First-principles data

r²SCAN with HSE06 band edges gives Cr₃Si/AlGaSb₂(001) (remark: this method failed a lab check: a barrier's change between two contacts on one III–V crystal; this method failed a lab check: a barrier's change between two nitrides or other such compounds on Si or Ge) an n-type Schottky barrier height of 0.106 eV and a p-type Schottky barrier height of 0.742 eV. HSE06 with r²SCAN's spin-orbit shift gives the 2D heterostructure PtS₂/PbI₂ a calculated Eg(bottom layer) of 2.54 eV and a calculated Eg(top layer) of 2.62 eV. r²SCAN+rVV10 with HSE06 band edges gives cubic BeS(111)A/rhombohedral CrI₃(0001), coincidence cell 2 a valence band lineup (film measured from the substrate) of -0.131 eV and a conduction band lineup (film measured from the substrate) of 2.47 eV. r²SCAN+rVV10 gives tetragonal FePt(100)/tetragonal ZrSiSe(001) a work of separation of 1.76 J/m2, a shortest distance across the interface of 2.67 Å and a contact potential Vc of 0.0308 eV. r²SCAN+rVV10 predicts that hexagonal Hf(0001)/monoclinic TaAs₂(201̄) has a work of separation of 4.08 J/m2, a shortest distance across the interface of 2.59 Å and a contact potential Vc of -0.539 eV. r²SCAN+rVV10 gives fcc Rh(111)/orthorhombic BaMgF₄(010) a shortest distance across the interface of 2.34 Å and an interfacial dipole of 1.05 eV. DFT (r2SCAN) gives In in Pt at 600 K an E_seg at the most stable site of -0.440 eV and a volume misfit of the solute atom of 3.46 Å3. r²SCAN+rVV10 gives Fd-3m ZnFe2O4(110) on Fddd SrN6(011) a work of separation of 1.02 J/m2, a shortest distance across the interface of 2.08 Å and an interfacial dipole of 0.833 eV. r²SCAN+rVV10 with HSE06 band edges predicts that Sn(100) in contact with La₂O₃(0001) has an n-type Schottky barrier height of 1.95 eV. r²SCAN+rVV10 with HSE06 band edges gives cubic SrTe(100)/hexagonal ZnO(101̄0) a valence band lineup (film measured from the substrate) of 1.52 eV and a conduction band lineup (film measured from the substrate) of 1.20 eV. r²SCAN+rVV10 with HSE06 band edges gives scheelite CaWO₄(112)/trigonal BaMg₂P₂(0001), coincidence cell 2 a valence band lineup (film measured from the substrate) of -3.99 eV and a conduction band lineup (film measured from the substrate) of -0.161 eV. DFT (r2SCAN) gives MgSc₂O₄ (space group #62) a ρ of 3.64 g/cm3, an energy relative to the most stable decomposition products of 127 meV/atom and an atomisation energy per atom of 6.50 eV atom⁻¹. r²SCAN+rVV10 gives scheelite-type HfGeO₄(112)/monoclinic Y₂SiO₅(101̄) a work of separation of 1.57 J/m2, a shortest distance across the interface of 1.81 Å and an interfacial dipole of 0.275 eV. r²SCAN+rVV10 gives Fddd TiGe2(010) on I41/a SrAu2O4(110) a shortest distance across the interface of 1.79 Å and an interfacial dipole of -0.526 eV. r²SCAN+rVV10 predicts that fcc Cu(111)/delafossite CuCrO₂(11̄02) (remark: this method failed a lab check: work of separation) has a work of separation of 1.48 J/m2. r²SCAN+rVV10 predicts that cubic Ca(110)/cubic Ca₃SnO(110) has a shortest distance across the interface of 2.31 Å and an interfacial dipole of 1.16 eV. an optimally tuned hybrid (PBE-based) gives Ba8Zr3Sb4O24 (space group I4/mmm) an optimally tuned αSR of 24.6 % and a spatial spread of the Wannier orbital on which the hybrid functional is tuned of 1.49 Å². r²SCAN+rVV10 with HSE06 band edges gives the 2D heterostructure GaSe/Sb₂Te₃ a conduction band lineup (top layer measured from the bottom layer) of 1.08 eV. r²SCAN+rVV10 predicts that hexagonal CdSe(112̄0)/tetragonal Ba₄Sb₂O(101) has a work of separation of 0.918 J/m2, a shortest distance across the interface of 2.17 Å and an interfacial dipole of 2.44 eV. r²SCAN+rVV10 with HSE06 band edges predicts that fcc Pt(111) on tetragonal GeO₂(110), coincidence cell 3 (remark: this method failed a lab check: a barrier's change between two metals on one substrate) has an n-type Schottky barrier height of 0.897 eV and a p-type Schottky barrier height of 2.85 eV. r²SCAN+rVV10 predicts that Ti₅CuBi₃ (space group #193) has a ΔEf of -0.2 eV atom⁻¹. r²SCAN with HSE06 band edges predicts that CoTi on amorphous HfO2 (remark: a learned potential made the glass; doubtful) has a p-type Schottky barrier height of 4.19 eV. r²SCAN+rVV10 predicts that tetragonal Ta₂Ni(101)/monoclinic NdS₂(100) has a shortest distance across the interface of 2.31 Å and an interfacial dipole of -0.249 eV. HSE06 + SOC predicts that the junction between In₀.₀₆₂₅Al₀.₂₅Ga₀.₆₈₇₅N and GaN, coherently strained to (101̄0)-oriented GaN has a conduction band lineup (second layer measured from the first layer) of -0.0925 eV, a calculated Eg(first layer) of 3.46 eV and a calculated Eg(second layer) of 3.22 eV. r²SCAN+rVV10 predicts that monolayer Bi2Se3 on TiTe2 has an unrelaxed work of separation W_sep of 0.248 J/m2, a sheet-to-surface distance of 3.48 Å, a work function Φ of the contact of 5.01 eV and a sheet-induced vacuum level shift of 0.0398 eV. RPBE against the same mixture relaxed again gives MnNi₅ (space group #65) (compare: mixture) a RPBE reaction energy for formation from the competing phases of 4 meV/atom. r²SCAN+rVV10 gives the 2D heterostructure HfSe₃/GeBi₂Te₄ an adhesion energy of 15.5 meV/Å^2, a separation between the two sheets of 3.62 Å and an interfacial dipole of -0.0436 eV. r²SCAN+rVV10 gives P4/mmm TiAlN2(001) [rock salt (100)] on I4/mmm Ca4Bi2O(001) a shortest distance across the interface of 2.52 Å and an interfacial dipole of -0.839 eV. r²SCAN+rVV10 with HSE06 band edges gives P-4m2 AlGaAs2(112) [zincblende (110)] on Fm-3m Rb2S(110) a valence band lineup (film measured from the substrate) of 1.97 eV and a conduction band lineup (film measured from the substrate) of 0.763 eV. r²SCAN+rVV10 with HSE06 band edges gives fcc Al(100) on rhombohedral NaHoS₂(101̄4) (remark: this method failed a lab check: a barrier's change between two metals on one substrate; 4f levels left out) an n-type Schottky barrier height of 0.551 eV and a p-type Schottky barrier height of 2.56 eV. r²SCAN+rVV10 gives cubic BP(110)/tetragonal CuInSe₂(110) a work of separation of 1.01 J/m2, a shortest distance across the interface of 2.04 Å and an interfacial dipole of 0.440 eV. DFT (r2SCAN) predicts that KBaHg₆ (space group #187) has a volume of 30 Å³ per atom.